Simulation summary

When the (10-10) surface of Ta8Sn (space group R-3) is calculated with DFT-r2SCAN (remark: on (10−10), next to Ta), the r²SCAN barrier height ΔE‡ for dissociating adsorbed H2O is 0.27 eV, the transition-state energy ETS for dissociative adsorption of H2O (r²SCAN) is -0.684 eV and the r2SCAN energy of H2O fragments coadsorbed on neighboring sites is -3.10 eV.
When the epsilon-Ti2N(110) surface is calculated with DFT-r2SCAN (remark: on (110), next to Ti), the r²SCAN barrier height ΔE‡ for dissociating adsorbed H2O is 0.09 eV, the r2SCAN energy of H2O fragments coadsorbed on neighboring sites is -3.75 eV and the transition-state energy ETS for dissociative adsorption of H2O (r²SCAN) is -1.181 eV.
We ran DFT-r2SCAN on the (121) surface of NbNi4 (space group I4/m) (remark: on (121), O next to Nb, H to Nb and Ni) and found that its r²SCAN barrier height ΔE‡ for dissociating adsorbed H2O is 0.48 eV, its transition-state energy ETS for dissociative adsorption of H2O (r²SCAN) is -0.485 eV and its r2SCAN energy of H2O fragments coadsorbed on neighboring sites is -1.92 eV.
We ran DFT-r2SCAN on the cubic ordered Hf0.25Ti0.75C(100) surface (space group Pm-3m) (remark: on the HfTiC2 side of (100), O next to Hf, H to C and Hf) and found that its r²SCAN barrier height ΔE‡ for dissociating adsorbed H2O is 0.39 eV and its transition-state energy ETS for dissociative adsorption of H2O (r²SCAN) is -0.326 eV.
We ran DFT-r2SCAN on the tetragonal Pd4 Se1(112) surface (space group P-42_1c) (remark: on the Pd side of (112), next to Pd) and found that its r²SCAN barrier height ΔE‡ for dissociating adsorbed H2O is 0.98 eV, its energy barrier for dissociating gaseous H2O on the surface (r²SCAN) is 0.50 eV, its r2SCAN energy of H2O fragments coadsorbed on neighboring sites is -0.10 eV and its transition-state energy ETS for dissociative adsorption of H2O (r²SCAN) is 0.498 eV.
When the monoclinic Hf5 N5 Zr1(010) surface (space group C2/m) is calculated with DFT-r2SCAN (remark: on (010), nearest to Hf), the r²SCAN barrier height ΔE‡ for dissociating adsorbed H2O is 0.23 eV and the transition-state energy ETS for dissociative adsorption of H2O (r²SCAN) is -0.592 eV.
We ran DFT-r2SCAN on the hexagonal Al1 N1 V2(0001) surface (space group P6_3/mmc) (remark: on the V side of (0001), next to V) and found that its r²SCAN barrier height ΔE‡ for dissociating adsorbed H2O is 0.36 eV, its transition-state energy ETS for dissociative adsorption of H2O (r²SCAN) is -0.382 eV and its r2SCAN energy of H2O fragments coadsorbed on neighboring sites is -3.25 eV.
We ran DFT-r2SCAN on the tetragonal Fe4 Ge7 Hf4(110) surface (space group I4/mmm) (remark: on the HfGe2 side of (110), nearest to Hf) and found that its r²SCAN barrier height ΔE‡ for dissociating adsorbed H2O is 0.60 eV.
When the trigonal Hg7 Nd2(0001) surface (space group P-3m1) is calculated with DFT-r2SCAN (remark: on (0001), O next to Nd, H to Hg and Nd), the r²SCAN barrier height ΔE‡ for dissociating adsorbed H2O is 1.05 eV, the energy barrier for dissociating gaseous H2O on the surface (r²SCAN) is 0.66 eV, the r2SCAN energy of H2O fragments coadsorbed on neighboring sites is 0.06 eV and the transition-state energy ETS for dissociative adsorption of H2O (r²SCAN) is 0.665 eV.
We ran DFT-r2SCAN on the monoclinic Au9 Sn1(31-1) surface (space group C2/m) (remark: on (31−1), O next to Sn, H to Au) and found that its r²SCAN barrier height ΔE‡ for dissociating adsorbed H2O is 1.17 eV, its energy barrier for dissociating gaseous H2O on the surface (r²SCAN) is 0.92 eV, its r2SCAN energy of H2O fragments coadsorbed on neighboring sites is 0.59 eV and its transition-state energy ETS for dissociative adsorption of H2O (r²SCAN) is 0.915 eV.
When the rhombohedral C3 N1 Ti4(01-18) surface (space group R-3m) is calculated with DFT-r2SCAN (remark: on (01−18), O next to Ti, H to C and Ti), the r²SCAN barrier height ΔE‡ for dissociating adsorbed H2O is 0.45 eV and the transition-state energy ETS for dissociative adsorption of H2O (r²SCAN) is -0.206 eV.
When the (11-22) surface of Hf6N (space group P-31c) is calculated with DFT-r2SCAN (remark: on (11−22), nearest to Hf), the r²SCAN barrier height ΔE‡ for dissociating adsorbed H2O is 0.13 eV and the transition-state energy ETS for dissociative adsorption of H2O (r²SCAN) is -0.877 eV.
When the tetragonal Pt5 Si1 Sn1(112) surface (space group P4/mmm) is calculated with DFT-r2SCAN (remark: on (112), O next to Si, H to Pt), the r²SCAN barrier height ΔE‡ for dissociating adsorbed H2O is 0.50 eV, the energy barrier for dissociating gaseous H2O on the surface (r²SCAN) is 0.12 eV, the r2SCAN energy of H2O fragments coadsorbed on neighboring sites is -0.79 eV and the transition-state energy ETS for dissociative adsorption of H2O (r²SCAN) is 0.123 eV.
When the orthorhombic Au1 Nb2 Ta1(001) surface (space group Cmmm) is calculated with DFT-r2SCAN (remark: on (001), next to Nb), the r²SCAN barrier height ΔE‡ for dissociating adsorbed H2O is 0.71 eV, the energy barrier for dissociating gaseous H2O on the surface (r²SCAN) is 0.34 eV, the r2SCAN energy of H2O fragments coadsorbed on neighboring sites is -1.86 eV and the transition-state energy ETS for dissociative adsorption of H2O (r²SCAN) is 0.341 eV.
We ran DFT-r2SCAN on the orthorhombic Ir1 Ti1(110) surface (space group Cmmm) (remark: on (110), O next to Ti, H to Ir and Ti) and found that its r²SCAN barrier height ΔE‡ for dissociating adsorbed H2O is 0.22 eV, its r2SCAN energy of H2O fragments coadsorbed on neighboring sites is -1.93 eV and its transition-state energy ETS for dissociative adsorption of H2O (r²SCAN) is -0.726 eV.
We ran DFT-r2SCAN on the (111) surface of LiCu7 (space group Fm-3m) (remark: on the LiCu3 side of (111), O next to Li, H to Cu) and found that its r²SCAN barrier height ΔE‡ for dissociating adsorbed H2O is 0.90 eV, its energy barrier for dissociating gaseous H2O on the surface (r²SCAN) is 0.22 eV and its transition-state energy ETS for dissociative adsorption of H2O (r²SCAN) is 0.22 eV.